According to r2SCAN+D3, ordered HgI1.75Br0.25 in Pmm2 has a formation enthalpy of -0.36 eV/atom.
According to r2SCAN+rVV10, CrAt3 in P-31c has a formation enthalpy of -0.41 eV/atom.
In the lab, ThSi (Pnma) shows a formation enthalpy of -126 kJ/mol (298 K). At the DFT-r2SCAN level, ThSi in Cmcm shows a formation enthalpy of -0.70 eV/atom.
According to DFT-r2SCAN, BiGa2Au2 in P-3m1 has a formation enthalpy of -0.11 eV/atom.
At the r2SCANh level, MnK2OF4 in P4/mmm shows a formation enthalpy of -2.77 eV/atom.
According to DFT-r2SCAN, CuAgTl2Te4 in I-4 has a formation enthalpy of -0.17 eV/atom.
At the r2SCAN+U+rVV10 level, CoIBr in I4122 shows a formation enthalpy of -0.43 eV/atom.
At the DFT-r2SCAN level, CuPtPd2 in Cmmm shows a formation enthalpy of -0.11 eV/atom.
According to DFT-r2SCAN, PtK2As2 in Pbca has a formation enthalpy of -0.56 eV/atom.
According to DFT-r2SCAN, InCu4Ca in F-43m has a formation enthalpy of -0.18 eV/atom.
At the DFT-r2SCAN level, CsF2 in I4/mmm shows a formation enthalpy of -2.05 eV/atom.
According to DFT-r2SCAN, Ag4SiO4 in P4_2/n has a formation enthalpy of -1.11 eV/atom.
According to DFT-r2SCAN, Ti4C3N in Pm-3m has a formation enthalpy of -1.26 eV/atom.
In experiments on TeO2 (P41212), the formation enthalpy is -77.3 kcal/mol (298 K). At the r2SCAN+D4 level, TeO2 in P-42_1m shows a formation enthalpy of -1.08 eV/atom.
According to DFT-r2SCAN, Ru8Ca4B7 in Pm (spin-paired calculation) has a formation enthalpy of -0.30 eV/atom.
According to r2SCAN+rVV10, Li6YSb3 in R-3m has a formation enthalpy of -0.87 eV/atom.